With DD-PBE0 on HSE06 geometries, we obtain for Zr on La's site next to a vacancy of O in hexagonal La2O3 (P-3m1) (charge +2, spin 1/2, on the O site with 4 La at a mean 2.39 Å, about C3v symmetry, nucleus: La with 6 O at 2.36 to 2.65 Å, with the most spin, mean of 3 alike) (remark: hardly checked against measurements for such a metal; the orbital term is left out, and may be large; the isotropic part lacks core polarization) an A$_{iso}$(¹³⁹La) of 233 MHz and an axial component T of the ¹³⁹La A-tensor (A∥ = a$_{iso}$ + 2T) of 25.7 MHz.